Calculated properties

When AuSi (space group Cmcm) is calculated with the learned potential PET-MAD, at its own relaxed structure and not DFT's, the V0 (MLIP-relaxed structure) is 19.22 A^3/atom, the formation energy from a machine learning potential at its own optimized geometries is 0.107 eV/atom and the machine-learned force field energy above the hull of competing phases at MLFF-optimised geometries is 109 meV atom⁻¹.
When orthorhombic FeInO3(001) surface (space group Pna21) is calculated with r²SCAN (remark: may be polar), the surface energy per unit area is 1.21 J/m^2.
When L21 Mn2VSi (double counting: fixed, bands: pbesol, kelvin: 600) is calculated with PBEsol+DMFT at 600 K with a fixed double counting, paramagnetic, the Eg (DMFT, paramagnetic) is 0.0 eV, the DMFT mass enhancement is 1.44, the Sommerfeld constant per formula unit calculated within DMFT is 11.3 mJ/(mol K²), the largest long-lived local moment of the paramagnet along a single axis from dynamical mean-field theory is 0.34 μB and the maximum DMFT instantaneous local moment √⟨m_z²⟩ is 1.89 μB.
We ran r2SCAN+rVV10 on trigonal B6OS6(0001) surface (space group P-3m1) and found that its surface energy per unit area is 0.14 J/m^2.
When trigonal Zr6CO8Se2 (space group P-3m1) is calculated with r2SCAN+rVV10, the cell volume per atom is 13.6 A^3/atom.
We ran r²SCAN on orthorhombic CaScSiO4F (space group P212121) and found that its net magnetization is 0.00 Bohr magnetons per atom.
When 2H α-indium(III) selenide is calculated with r2SCAN+rVV10, the energy liberated on incorporation of O2 is 4.11 eV per molecule and the first-step O2 uptake by mass is 10.3 %.
When rhombohedral K4Cr4Te7Se (space group R3m) is calculated with HSE06, the calculated minimum vertical gap between the valence and conduction bands is 1.01 eV.
When monoclinic Ba3CS (space group C2) is calculated with r²SCAN, the calculated band gap is 0.00 eV.
We ran r2SCAN+rVV10 on Ge4Se3S (space group P-1) and found that its K0 is 29 GPa.
We ran PBE0 on Sr5Ca2Hf7(BO3)14 (space group R-3) and found that its E_form is -3.09 eV/atom.
We ran r²SCAN on triclinic SrCuC (space group P-1) and found that its crystallographic density Dx is 4.82 g/cm3, its ΔE vs. competing phases is 70 meV atom⁻¹, its cohesive energy Ec is 4.49 eV/atom and its DOS(EF) is 0.16 per eV per atom.
When cubic Cs2BeMoO4 (space group F-43m) is calculated with r²SCAN, the highest magnetic moment on any atom is 0.91 μB, the μ_0M_s is 0.00 T and the energy of the lowest non-ferromagnetic order relative to the ferromagnetic state is -7 meV per magnetic atom.
We ran BEEF-vdW on triclinic BeGeW2Te6 (space group P-1) (compare: mixture) and found that its DFT formation energy E_form (BEEF-vdW) is -0.093 eV/atom, its BEEF-vdW ensemble standard deviation of the formation energy is 0.096 eV/atom, its spread in the energy relative to the mixture of competing phases is 7 meV atom⁻¹ and its ensemble fraction with E < E(competing-phase mixture) is 0.00 %.
When tetragonal Co2Pd3 (space group I4/mmm) is calculated with r²SCAN, the net magnetization is 1.03 Bohr magnetons per atom.
When CuMgCoO3 (space group P21/m) is calculated with r2SCAN+U, the highest magnetic moment on any atom is 2.55 μB, the μ_0M_s is 0.00 T and the energy of the lowest non-ferromagnetic order relative to the ferromagnetic state is -54 meV per magnetic atom.